AuCd-type MoIr / PBEsol / near-Fermi-level density of states (DOS, window half-width ≈ 0.2 eV) 0.681 states/eV per atom / mean Fermi velocity ⟨v_F⟩ 5.678 10⁵ m/s / orientationally averaged unscreened plasma frequency 7.001 eV / mean ρ_0 × λ over crystal directions 6.644 10⁻¹⁶ Ω m²
NiAs-type aluminium phosphide, at 8 GPa / HSE12s / near-Fermi-level density of states (DOS, window half-width ≈ 0.2 eV) 0.090 states/eV per atom
V3MoSi2 (Fmm2, No. 42) / LDA / near-Fermi-level density of states (DOS, window half-width ≈ 0.2 eV) 1.088 states/eV per atom
ZrPd2 (Fddd) / PBEsol / near-Fermi-level density of states (DOS, window half-width ≈ 0.2 eV) 0.366 states/eV per atom / Hill shear modulus 26.72 GPa / Young's modulus E in the Hill approximation 76.36 GPa / orientationally averaged unscreened plasma frequency 2.753 eV / mean ρ_0 × λ over crystal directions 30.33 10⁻¹⁶ Ω m² / Poisson's ratio (Hill) 0.429
W5Ru3 (P-4m2, No. 115) / PBEsol (remark: doubtful) / near-Fermi-level density of states (DOS, window half-width ≈ 0.2 eV) 0.918 states/eV per atom
Ba2TiS2Te2 (I4/mmm, No. 139) / PBEsol / near-Fermi-level density of states (DOS, window half-width ≈ 0.2 eV) 0.192 states/eV per atom / Hill shear modulus 21.37 GPa / Young's modulus E in the Hill approximation 56.09 GPa / C11 100.2 GPa / C12 50.99 GPa / C13 18.43 GPa
Ba2YZrO6 (C2/m, No. 12) / PBEsol / near-Fermi-level density of states (DOS, window half-width ≈ 0.2 eV) 1.062 states/eV per atom / Hill shear modulus 52.59 GPa / Young's modulus E in the Hill approximation 138.1 GPa / Poisson's ratio (Hill) 0.313 / longitudinal sound speed in the polycrystalline material 5.728 km s⁻¹ / polycrystalline shear wave velocity 2.986 km s⁻¹
ZrVAg (P4/nmm, No. 129), at 2.5 GPa / SCAN / near-Fermi-level density of states (DOS, window half-width ≈ 0.2 eV) 0.788 states/eV per atom
CaPtLi2 (P4/mmm, No. 123) / HSE06 / near-Fermi-level density of states (DOS, window half-width ≈ 0.2 eV) 0.247 states/eV per atom / Hill shear modulus 20.16 GPa / Young's modulus E in the Hill approximation 51.36 GPa / C11 74.53 GPa / C12 47.26 GPa / C13 16.69 GPa
delta-Al3Ni2 / TM / near-Fermi-level density of states (DOS, window half-width ≈ 0.2 eV) 0.263 states/eV per atom
TaIrRhZn (I-4m2), +1.5% uniaxial strain along [001] / OFR2 / near-Fermi-level density of states (DOS, window half-width ≈ 0.2 eV) 0.314 states/eV per atom / mean Fermi velocity ⟨v_F⟩ 6.984 10⁵ m/s / energy relative to the unstrained structure 1.891 meV atom⁻¹ / σ_uniaxial (tensile > 0) 2.504 GPa
MnNi7 (Fm-3m, No. 225), -2.25% biaxial strain in the (001) plane, other dimensions held / PBEsol / near-Fermi-level density of states (DOS, window half-width ≈ 0.2 eV) 1.265 states/eV per atom / electron spin polarization in an energy window around E_F -47.50 % / highest spin moment of any atom 3.024 μ_B / energy relative to the unstrained structure 17.53 meV atom⁻¹ / half-trace of the in-plane stress tensor (compression negative) -12.21 GPa
Mg2Pd2Ga (Immm) / HSE06 / near-Fermi-level density of states (DOS, window half-width ≈ 0.2 eV) 0.317 states/eV per atom / Hill shear modulus 30.70 GPa / Young's modulus E in the Hill approximation 82.49 GPa / Poisson's ratio (Hill) 0.344 / longitudinal sound speed in the polycrystalline material 4.524 km s⁻¹ / polycrystalline shear wave velocity 2.208 km s⁻¹
Au2CuSbSe4 (I-42m, No. 121), at 0.5 GPa / r2SCAN+SOC / near-Fermi-level density of states (DOS, window half-width ≈ 0.2 eV) 0.429 states/eV per atom
TiIr2Ga (Fm-3m), on the lattice of MnIr2Ga / PBEsol+SOC / near-Fermi-level density of states (DOS, window half-width ≈ 0.2 eV) 1.144 states/eV per atom
HfZrLi2 (P4mm, No. 99), on the lattice of HfZrAg2 / PBEsol / near-Fermi-level density of states (DOS, window half-width ≈ 0.2 eV) 0.754 states/eV per atom / mean Fermi velocity ⟨v_F⟩ 3.577 10⁵ m/s